Computed values

crystal  space group  method  net magnetic moment μ [μB/atom]
Zr5N4  Cmmm, #65  r²SCAN  0.00
Na3BaTa4O12  Im-3, #204  r²SCAN  0.00